Calculated properties

crystal & space group & case & functional & remark & result & observed \\
\hline
Cd5S3Te2 & Imm2 & - & BEEF-vdW & doubtful: the gap is so narrow that the bands may be inverted & hole mass (harmonic mean over directions) 0.467 m_e & - \\
Al4P3Sb & Amm2 & +2% uniaxial strain along [100] & DFT (PBEsol) & - & lattice constant a 4.062 Å; lattice constant b 7.976 Å; lattice constant c 11.16 Å; density 2.963 g/cm³; mean distance to the nearest neighbour 2.407 Å; shortest distance from Sb to its first shell of neighbours 2.565 Å & - \\
CdB2O4 & Cccm & +0.8% uniaxial strain along [100] & r2SCAN+D3(BJ)-ATM & - & volume 9.4 Å³ per atom & - \\
Zr3Ir6Fe2Co & C2/m & - & optB88-vdW & doubtful: it includes the strain energy of another functional's geometry & formation energy -0.55 eV per atom & - \\
chalcopyrite AgAlSe2 & I-42d & -1% uniaxial strain along [001] & r2SCAN meta-GGA & - & calculated smallest direct gap 1.794 eV & unstrained AgAlSe2 (chalcopyrite, I-42d): band gap 2.55 eV \\
Mg2La2Pd & I4/mmm & - & r2SCAN meta-GGA & - & volume 27.4 Å³ per atom & - \\
CaPbTe2 & R-3m & - & MS1 & - & mean electron effective mass 0.22 electron masses & - \\
Fe5NiGa2 & I4/mmm & (100)-plane biaxial strain: -1% & r2SCAN+rVV10 & - & calculated band gap 0.00 eV & - \\
TeSe2 & C2/m & +2% uniaxial strain along [001], other dimensions held & optPBE-vdW & - & calculated band gap 0.22 eV & - \\
AlTaSe4 & P2/c & - & DFT (PBEsol) & - & volume 21.6 Å³ per atom & - \\
Au2Ga2SSe3 & C2 & - & AM05 & - & volume 23.6 Å³ per atom & - \\
MoCdInF6 & P312 & - & HISS & - & mean electron effective mass 0.63 electron masses & - \\
ilmenite LiNbO3 & - & (0001)-plane biaxial strain: +1% & M11-L & - & calculated band gap 4.34 eV & unstrained LiNbO3 (R3c): optical gap 3.9 eV (single crystal) \\
BaSrB2S5 & P1 & - & SG4 & - & calculated smallest direct gap 2.544 eV & - \\
Ga2BiSbS8 & Cmmm & - & HSE06 hybrid DFT & - & volume 22.6 Å³ per atom & - \\
AlBN2 & R3m & - & DFT (PBEsol) & without LO-TO splitting & highest zone-center phonon frequency 1022 cm⁻¹ & - \\